formula  system  theory  remark  result
α-cristobalite SiO2(101) surface with 4.9 single silanol groups per nm²  C atom (in C10H10O3Sc; bonded to H, 2 C and Sc; C-C 1.47 to 1.52 Å, C-Sc 2.31 Å) of the adsorbed product of the step O-Sc(C5H5)2* + O3 → O-Sc(C5H5)(C5H5O3)* (earlier: ScCp3 binds at O-H and loses Cp as CpH), adsorbate coverage of 0.61 per nm²  r²SCAN+rVV10  the product may have lower forms  C-H bond distance 1.10 Å; vertical offset Δz from the highest non-H atom of the pre-adsorption surface 2.1 Å
bare W(110)  C atom (bonded to H and 2 C, and to W of the surface; C-C 1.48 to 1.49 Å, C-surface W 2.22 Å) of intact adsorbed Mo(C6H6)2, coverage 0.88 per nm²  r²SCAN+rVV10  partly dissociated, with a bond stretched by over 18%  C-H bond distance 1.09 Å; vertical offset Δz from the highest non-H atom of the pre-adsorption surface 2.3 Å
hydroxyl-covered monoclinic ZrO2(-111) with a bridging OH density of 4.5 × 10¹⁴ cm⁻²  C atom (bonded to H and 2 N; C-N 1.33 to 1.35 Å) of intact adsorbed 1,2,4-triazole, adsorbate coverage of 0.75 per nm²  r²SCAN+rVV10  -  C-H bond distance 1.08 Å; vertical offset Δz from the highest non-H atom of the pre-adsorption surface 1.8 Å
OH-terminated amorphous HfO2 (6.7 OH nm⁻²)  C atom (bonded to 3 H and Al) of intact adsorbed AlMeCl2, adsorbate coverage of 0.84 per nm²  r²SCAN+rVV10  one small patch, and a learned potential made the glass; partly dissociated, with a bond stretched by over 18%  C-H bond distance 1.09 Å; C-Al bond distance 1.94 Å; vertical offset Δz from the highest non-H atom of the pre-adsorption surface 1.8 Å
bare (111)-oriented aluminum surface  C atom (bonded to H, 2 C and Hf; one of 5 alike) of intact adsorbed HfCp(NMe2)3, adsorbate coverage of 0.91 per nm²  r²SCAN+rVV10  -  C-H bond distance 1.08 Å; d(C–C) 1.42 Å; C-Hf bond distance 2.50 Å; vertical offset Δz from the highest non-H atom of the pre-adsorption surface 5.1 Å
bare Rh(111)  C atom (in CH3; bonded to 3 H, and to 3 Rh of the surface) of the adsorbed product of the step Pt(MeCp)Me3 → Pt(MeCp)Me2* + Me*, coverage 1.01 per nm²  r²SCAN+rVV10  the product may have lower forms  C-H bond distance 1.12 Å; closest C–Rh contact distance to the surface 2.23 Å; longest C–Rh bond length to the surface 2.27 Å; vertical offset Δz from the highest non-H atom of the pre-adsorption surface 1.7 Å
bare Si(100), with buckled dimers (p(2×2))  C atom (bonded to H, 2 C and Pt; one of 2 alike) of intact adsorbed Pt(MeCp)Me3, coverage 0.85 per nm²  r²SCAN+rVV10  partly dissociated, with a bond stretched by over 18%; at best metastable, as a reacted form is lower  C-H bond distance 1.09 Å; smallest bond length d(C–C) 1.38 Å; largest bond length d(C–C) 1.46 Å; C-Pt bond distance 2.41 Å; vertical offset Δz from the highest non-H atom of the pre-adsorption surface 3.4 Å
amorphous Ta2O5 with 4.7 OH per nm²  C atom (in C8H20N2OTa; bonded to 3 H and C; C-C 1.52 Å) of the adsorbed product of the step O-Ta(NtBu)(NEt2)2* + H2O → O-Ta(NtBu)(NEt2)(OH)* + HNEt2 (earlier: Ta(NtBu)(NEt2)3 binds at O-H and loses NEt2 as HNEt2), coverage 0.79 per nm²  r²SCAN+rVV10  one small patch, and a learned potential made the glass; the surface is metastable, as it has a lower form; the product may have lower forms  C-H bond distance 1.09 Å; vertical offset Δz from the highest non-H atom of the pre-adsorption surface 0.2 Å
surface-hydroxylated (0001) α-Al2O3 (areal density of bridging OH = 15.3 nm⁻²)  C atom (in C10H24N3W; bonded to 3 H and C; one of 6 alike) of the adsorbed product of the step O-H* + W(NtBu)2(NMe2)2 → O-W(NtBu)2(NMe2)* + HNMe2, adsorbate coverage of 0.73 per nm²  r²SCAN+rVV10  the product may have lower forms  C-H bond distance 1.09 Å; d(C–C) 1.54 Å; vertical offset Δz from the highest non-H atom of the pre-adsorption surface 3.2 Å
bixbyite-phase In2O3(111) after hydroxylation, with 3.4 OH/nm² in bridging positions  C atom (in C2H6In; bonded to 3 H and In; C-In 2.17 Å) of the adsorbed product of the step O-H* + InMe3 → O-InMe2* + CH4, adsorbate coverage of 0.56 per nm²  r²SCAN+rVV10  the product may have lower forms  C-H bond distance 1.09 Å; vertical offset Δz from the highest non-H atom of the pre-adsorption surface 2.4 Å